Li2LaBiSe2S2 (P2/m)
functional: DFT (LDA)
remark: doubtful: the cell and its end members may not have kept one structure
mixing energy relative to Li2LaBiSe4 and Li2LaBiS4 in the P2/m structure: 20.56 meV atom⁻¹

Li2LaBiSe3S (Pm)
functional: hybrid DFT (HSE06)
remark: doubtful: it includes the strain energy of another functional's geometry
mixing energy relative to Li2LaBiSe4 and Li2LaBiS4 in the P2/m structure: -7.163 meV atom⁻¹